First-principles data

Task: estimate the r²SCAN result for BaPd₂P₂ (P4/mmm).
Answer: magnetic moment per atom 0.00 Bohr magnetons per atom

Q: What does r²SCAN give for CaNi₃ZnAl (P2/m)?
A: The magnetic moment per atom is 0.00 Bohr magnetons per atom.

Task: estimate the r²SCAN result for CsFeNiAs₂ (Pmma).
Answer: magnetic moment per atom 0.00 Bohr magnetons per atom

Task: estimate the PBEsol result for Lu2CTe (R-3m).
Answer: magnetic moment per atom 0.00 Bohr magnetons per atom